Calculated properties

monoclinic Pu4PI5 (No. 12) by r2SCAN+U => formation enthalpy -1.42 eV/atom
orthorhombic NaPtPaSe3 (No. 63) by r2SCAN meta-GGA => formation enthalpy -1.28 eV/atom
gamma-Rh2Zn11 by r2SCAN meta-GGA => formation enthalpy -0.28 eV/atom
tetragonal Zr10MoBi5 (No. 97) by r2SCAN meta-GGA => formation enthalpy -0.38 eV/atom
orthorhombic Ti3Au2Ga3 (No. 71) by r2SCAN meta-GGA => formation enthalpy -0.42 eV/atom
tetragonal ordered Sn2Sb0.5As2.5 (No. 139) by r2SCAN meta-GGA => formation enthalpy -0.02 eV/atom
orthorhombic Mn8Ge (No. 69) by r2SCAN meta-GGA => formation enthalpy -0.04 eV/atom
orthorhombic FeIr (No. 62) by r2SCAN meta-GGA => formation enthalpy -0.08 eV/atom
triclinic SrMnNpO5 (No. 2) by r2SCAN+U => formation enthalpy -3.01 eV/atom
monoclinic Zr2Ti3Bi2 (No. 12) by r2SCAN meta-GGA => formation enthalpy -0.26 eV/atom
monoclinic Na3Pd5F12 (No. 12) by r2SCAN meta-GGA => formation enthalpy -1.81 eV/atom
orthorhombic Y2InAl2 (No. 65) by r2SCAN meta-GGA => formation enthalpy -0.57 eV/atom
triclinic Li4FeSbPo2O12 (No. 1) by r2SCAN meta-GGA => formation enthalpy -1.45 eV/atom
hexagonal Ta4SiC2P (No. 187) by r2SCAN meta-GGA => formation enthalpy -0.70 eV/atom
Ti4BCl6 (P-421m) by r2SCAN+U => formation enthalpy -1.51 eV/atom
orthorhombic Sc2Co2Al (No. 65) by r2SCAN meta-GGA => formation enthalpy -0.29 eV/atom